Computed values

FeV2Se4 (space group Cm) by hybrid DFT (HSE06) → largest site-resolved magnetic moment 3.72 μ_B, magnetization 0.00 T, E(lowest non-FM order) − E(FM) -12 meV per magnetic atom
Sc2MnCo3 (space group R-3m) by DFT (PBE) → largest site-resolved magnetic moment 2.14 μ_B, magnetization 0.45 T, absolute DOS spin polarization at EF 21 %, E(lowest non-FM order) − E(FM) 11 meV per magnetic atom
Ni3Li2O6 (space group C2/m, No. 12) by r2SCAN+U → largest site-resolved magnetic moment 1.65 μ_B, magnetization 0.00 T, E(lowest non-FM order) − E(FM) -5 meV per magnetic atom
Mn3MgLiN3 (space group P21/m, No. 11) by DFT (r2SCAN) → largest site-resolved magnetic moment 3.38 μ_B, magnetization 0.00 T, absolute DOS spin polarization at EF 0.0 %
BaGd2ZnS5 (space group I4/mcm) by DFT (PBE) → largest site-resolved magnetic moment 6.88 μ_B, magnetization 0.00 T, E(lowest non-FM order) − E(FM) -3 meV per magnetic atom
Rb2AuF4 (space group C2/c) by DFT (r2SCAN) → largest site-resolved magnetic moment 0.56 μ_B, magnetization 0.08 T, E(lowest non-FM order) − E(FM) 0.0 meV per magnetic atom
ZnEu (space group Pm-3m, No. 221) by DFT (r2SCAN) → largest site-resolved magnetic moment 6.90 μ_B, magnetization 0.00 T, absolute DOS spin polarization at EF 0.0 %, E(lowest non-FM order) − E(FM) -68 meV per magnetic atom
NiMn2VO6 (space group R3) by r2SCAN+rVV10 → largest site-resolved magnetic moment 3.35 μ_B, magnetization 0.85 T, absolute DOS spin polarization at EF 100 %, E(lowest non-FM order) − E(FM) -47 meV per magnetic atom
Fe2CoSe4 (space group P21/m, No. 11) by DFT (r2SCAN) (remark: the magnetic order is undecided) → largest site-resolved magnetic moment 3.26 μ_B, magnetization 0.00 T, absolute DOS spin polarization at EF 0.0 %
FeMnP2 (space group P21/m, No. 11) by DFT (r2SCAN) → largest site-resolved magnetic moment 2.16 μ_B, magnetization 0.00 T, absolute DOS spin polarization at EF 0.0 %, E(lowest non-FM order) − E(FM) -75.2 meV per magnetic atom
Pt3V2 (space group Cmmm, No. 65) by r2SCAN+D4 → largest site-resolved magnetic moment 1.48 μ_B, magnetization 0.29 T, absolute DOS spin polarization at EF 27 %
Ni7Co2Y2Ca (space group R-3m, No. 166) by DFT (r2SCAN) → largest site-resolved magnetic moment 1.94 μ_B, magnetization 0.36 T, absolute DOS spin polarization at EF 55 %, E(lowest non-FM order) − E(FM) 11.5 meV per magnetic atom
zincblende MnSe (space group F-43m, No. 216) by DFT (PBE) → largest site-resolved magnetic moment 4.01 μ_B, magnetization 0.00 T, E(lowest non-FM order) − E(FM) -239 meV per magnetic atom
FeRb2I3Br (space group P2, No. 3) by r2SCAN+U (remark: the magnetic order is undecided) → largest site-resolved magnetic moment 3.60 μ_B, magnetization 0.13 T, E(lowest non-FM order) − E(FM) 0.0 meV per magnetic atom
Cr4Mn3O12 (space group R3c, No. 161) by r2SCAN+U → largest site-resolved magnetic moment 2.87 μ_B, magnetization 1.30 T, E(lowest non-FM order) − E(FM) 5.9 meV per magnetic atom
La2FeGe6 (space group Amm2) by DFT (r2SCAN) → largest site-resolved magnetic moment 2.20 μ_B, magnetization 0.00 T, absolute DOS spin polarization at EF 0.0 %, E(lowest non-FM order) − E(FM) -19.2 meV per magnetic atom
Ni3Li2F12 (space group R-3, No. 148) by DFT (r2SCAN) (remark: the magnetic order is undecided) → largest site-resolved magnetic moment 1.63 μ_B, magnetization 0.14 T, E(lowest non-FM order) − E(FM) 0.0 meV per magnetic atom
CrMoP2O8 (space group C2/m, No. 12) by DFT (r2SCAN) → largest site-resolved magnetic moment 2.37 μ_B, magnetization 0.00 T, E(lowest non-FM order) − E(FM) -31 meV per magnetic atom
PdUAs (space group C2/m, No. 12) by DFT (r2SCAN) → largest site-resolved magnetic moment 2.61 μ_B, absolute DOS spin polarization at EF 99 %
TcRb2OF4 (space group Cmcm, No. 63) by DFT (r2SCAN) → largest site-resolved magnetic moment 1.66 μ_B, magnetization 0.23 T
ReOCl3 (space group C2/m) by DFT (r2SCAN) → largest site-resolved magnetic moment 0.76 μ_B, magnetization 0.00 T, absolute DOS spin polarization at EF 0.0 %, E(lowest non-FM order) − E(FM) -13 meV per magnetic atom
WFe2N3 (space group P-6m2, No. 187) by DFT (r2SCAN) → largest site-resolved magnetic moment 3.21 μ_B, magnetization 0.00 T, absolute DOS spin polarization at EF 0.0 %, E(lowest non-FM order) − E(FM) -173.8 meV per magnetic atom
CrLa2O2Br4 (space group P-1, No. 2) by r2SCAN+U → largest site-resolved magnetic moment 3.04 μ_B, magnetization 0.00 T, E(lowest non-FM order) − E(FM) -3 meV per magnetic atom
V2Ta7O9 (space group P2/m, No. 10) by DFT (PBE) → largest site-resolved magnetic moment 0.84 μ_B, magnetization 0.00 T, absolute DOS spin polarization at EF 0.0 %, E(lowest non-FM order) − E(FM) -7 meV per magnetic atom